Calculated properties

Task: estimate the r2SCAN meta-GGA result for Ga$_{3}$CuLa$_{3}$ (C2/m).
Answer: volume 25.3 Å³ per atom

Task: estimate the r2SCAN meta-GGA result for Au$_{3}$Mn (I4/mmm).
Answer: ρλ figure of merit along the worst transport axis 12.2 ×10⁻¹⁶ Ω m²

Q: What does r2SCAN meta-GGA give for PaLi$_{2}$NaS$_{4}$ (P2/m)?
A: The conduction-band effective mass is 8.20 mₑ.

Task: estimate the r2SCAN+rVV10 result for KBeScTe3 (Cmcm).
Answer: average net Bader charge per K atom 0.81 e, average net Bader charge per Be atom 1.53 e, average net Bader charge per Sc atom 1.71 e and average net Bader charge per Te atom -1.35 e

Task: estimate the r2SCAN+rVV10 result for PbO (Cmcm).
Answer: hole effective mass along the a axis 0.56 mₑ, m$_{h}$* along c 0.62 mₑ and m*$_{h}$,b 2.8 mₑ

Task: estimate the r2SCAN+rVV10 result for C3H6F3O3SSe2 (P-1).
Answer: electron effective mass m$_{n}$* (density of states) 2.2 mₑ, N$_{c}$ at 300 K 8.4e+19 cm⁻³, splitting between the lowest and second-lowest conduction bands 2.07 eV, m$_{h}$* 2.2 mₑ, hole DOS effective mass 5.5 mₑ and valence band effective density of states N$_{v}$ at 300 K 3.2e+20 cm⁻³

Task: estimate the HSE06 hybrid DFT result for Ba$_{2}$InNbO$_{6}$ (barium indium niobate) (Fm-3m).
Answer: calculated minimum direct energy gap 5.17 eV and calculated energy gap including spin-orbit interaction 5.12 eV

Q: What does r2SCAN meta-GGA give for SrAgScSe3 (P21/m)?
A: The G is 25.1 GPa, the Young's modulus is 64.6 GPa, the Poisson's ratio is 0.29, the density is 5.40 g/cm^3, the inverse volume compressibility is 48.5 GPa and the A$_{U}$ is 1.2.

Task: estimate the r2SCAN+rVV10 shifted to the HSE06 gap result for K$_{7}$O$_{2}$I$_{2}$Br (I4/mmm).
Answer: long-wavelength refractive index 1.68, optical dielectric constant 2.83, refractive index at a wavelength of 589 nm 1.73, static electronic birefringence 0.010, Δn at 589 nm 0.008 and energy at which direct absorption first reaches 1 per micrometre 2.56 eV

Task: estimate the r2SCAN+U+rVV10 result for MoKCl$_{6}$ (Cm).
Answer: effective electron mass at 4° to the ab-plane normal 1.4 mₑ, conduction-band effective mass along b 1.7 mₑ and electron effective mass at 4° from the a axis 1.8 mₑ

Q: What does r2SCAN meta-GGA give for the 119Sn Mössbauer spectrum of Sn$_{2}$MgSr (P4/mmm)?
A: The isomer shift at Sn nuclei (CaSnO$_{3}$ or SnO$_{2}$ standard) is 2.37 mm/s, the Sn Mössbauer ΔE$_{Q}$ is 1.61 mm/s, the V$_{zz}$(Sn) is -17.8 ×10²¹ V/m² and the tin electric field gradient (EFG) asymmetry parameter is 0.78.

Q: What does r2SCAN meta-GGA give for IrMn$_{4}$Ta (F-43m)?
A: The volume is 13.6 Å³ per atom.

Q: What does r2SCAN meta-GGA give for V$_{3}$SnS$_{6}$ (P6$_{3}$22)?
A: The magnitude of the spin contribution to the vanadium magnetic moment in the presence of SOC is 0.75 Bohr magnetons.

Q: What does r2SCAN+U give for CH$_{3}$CeO$_{7}$S (P4$_{3}$)?
A: The G is 22.9 GPa, the Young's modulus is 56.4 GPa, the Poisson's ratio is 0.23, the density is 3.46 g/cm^3, the inverse volume compressibility is 34.9 GPa and the A$_{U}$ is 0.89.

Task: estimate the r2SCAN+rVV10 shifted to the HSE06 gap result for PdAg$_{2}$Br$_{4}$ (Cmce).
Answer: calculated absorption onset relative to the band gap 0.25 eV, energy at which direct absorption first reaches 10 per micrometre 2.57 eV, absorption coefficient at 589 nm from direct transitions 3.5 per μm and η$_{max}$ of an ideal 0.5 μm thick solar cell (direct transitions only) 20.9 %

Q: What does r2SCAN meta-GGA give for CrRh9Ir2 (P4/mmm)?
A: The average net Bader charge per Cr atom is 1.01 e, the average net Bader charge per Rh atom is -0.07 e and the average net Bader charge per Ir atom is -0.18 e.

Q: What does r2SCAN meta-GGA give for In$_{2}$Zn$_{2}$Mg$_{3}$ (C2/m)?
A: The imaginary dielectric function ε$_{2}$ (interband only) at 3 eV is 8.5 and the imaginary dielectric function ε$_{2}$ (interband only) at 5 eV is 1.3.

Task: estimate the r2SCAN meta-GGA result for InBi$_{3}$O$_{6}$ (R-3).
Answer: electron effective mass m$_{n}$* (density of states) 1.8 mₑ, N$_{c}$ at 300 K 6.2e+19 cm⁻³, splitting between the lowest and second-lowest conduction bands 0.29 eV, m$_{h}$* 3.5 mₑ, hole DOS effective mass 9.2 mₑ and valence band effective density of states N$_{v}$ at 300 K 7e+20 cm⁻³

Task: estimate the r2SCAN+U result for Li8FeO6 (P-1).
Answer: closest Li–O contact distance 1.85 angstrom and closest Fe–O contact distance 1.90 angstrom

Q: What does r2SCAN meta-GGA give for Rh$_{2}$BaGeAs (I4mm)?
A: The V$_{zz}$(Ge) is -1.01 ×10²¹ V/m², the germanium electric field gradient (EFG) asymmetry parameter is 0.00, the magnitude of e²qQ/h at the Ge site is 4.76 MHz, the highest NQR transition frequency for Ge is 0.794 MHz, the V$_{zz}$(As) is -2.98 ×10²¹ V/m² and the arsenic electric field gradient (EFG) asymmetry parameter is 0.00.

Task: estimate the r2SCAN meta-GGA result for MgZrMoO6 (P42nm).
Answer: E(VB) − E(VB−1) 0.24 eV

Q: What does r2SCAN+rVV10 give for Fr$_{8}$CmO$_{6}$ (P-1)?
A: The site-projected magnetic moment of curium is 5.60 Bohr magnetons.

Q: What does r2SCAN meta-GGA give for Ni5Zn2GaB2 (P4/mbm)?
A: The V$_{zz}$(Zn) is 1.15 ×10²¹ V/m², the zinc electric field gradient (EFG) asymmetry parameter is 0.70, the magnitude of e²qQ/h at the Zn site is 3.39 MHz, the highest NQR transition frequency for Zn is 0.942 MHz, the V$_{zz}$(Ga) is 2.20 ×10²¹ V/m² and the gallium electric field gradient (EFG) asymmetry parameter is 0.00.

Q: What does r2SCAN meta-GGA give for Pt$_{2}$Pd$_{5}$Ni$_{5}$ (C2/m)?
A: The μ_Pt is 0.42 Bohr magnetons.

Task: estimate the r2SCAN+rVV10 result for CuAg$_{3}$I$_{4}$ (I-42m).
Answer: electron effective mass m$_{n}$* (density of states) 0.19 mₑ, N$_{c}$ at 300 K 2.1e+18 cm⁻³, splitting between the lowest and second-lowest conduction bands 1.83 eV, m$_{h}$* 0.98 mₑ, hole DOS effective mass 2.4 mₑ and valence band effective density of states N$_{v}$ at 300 K 9.3e+19 cm⁻³

Task: estimate the r2SCAN shifted to the HSE06 gap result for Al1 Bi1 Pt2 Zr2 (I-42d).
Answer: refractive index perpendicular to the c axis at 589 nm 5.50 and refractive index at 589 nm for light polarized along c 5.90

Q: What does r2SCAN+rVV10 give for Ni$_{2}$La$_{2}$I (P-6m2)?
A: The shortest Ni–Ni bond length is 2.37 angstrom, the closest La–Ni contact distance is 3.00 angstrom and the closest La–I contact distance is 3.49 angstrom.

Q: What does r2SCAN meta-GGA give for Ca2Pd3ZnGe4 (P-4m2)?
A: The imaginary dielectric function ε$_{2}$ (interband only) at 3 eV is 6.4 and the imaginary dielectric function ε$_{2}$ (interband only) at 5 eV is 6.9.

Q: What does r2SCAN+rVV10 give for LiAgPbBr4 (Imma)?
A: The Ag 4d electron count per atom (filled states) is 9.9, the occupied Ag 4d band centre relative to the VBM is -2.05 eV, the Pb 6s electron count per atom (filled states) is 2.0, the occupied Pb 6s band centre relative to the VBM is -6.53 eV, the Pb 6p electron count per atom (filled states) is 1.4 and the Br 4p electron count per atom (filled states) is 5.5.

Task: estimate the r2SCAN meta-GGA result for GaZn$_{2}$Pt (C2/m).
Answer: average net Bader charge per Pt atom -1.20 e, average net Bader charge per Zn atom 0.41 e and average net Bader charge per Ga atom 0.38 e

Task: estimate the r2SCAN meta-GGA result for Fe$_{5}$Hf$_{4}$Sc (P4/mmm).
Answer: closest Hf–Fe contact distance 2.64 angstrom and closest Sc–Fe contact distance 2.74 angstrom

Q: What does r2SCAN meta-GGA give for Al$_{7}$Ag$_{2}$Y$_{2}$La (R-3m)?
A: The Bader volume averaged over La sites is 22.8 Å^3, the Bader volume averaged over Y sites is 17.0 Å^3, the Bader volume averaged over Ag sites is 23.8 Å^3 and the Bader volume averaged over Al sites is 19.3 Å^3.